DFT results

Formula & Space group & System & Functional & Remark & Result \\
\hline
YAsSe(0 1 0) slab & Pnma & 7.7 Å film & HSE06 & - & calculated bandgap energy 0.68 eV \\
InGaTe3(1 0 0) slab & C2 & 19.1 Å film & MS1 & doubtful: the cell's symmetry or starting geometry may have kept it from a lower structure & CBM depth below vacuum 4.54 eV \\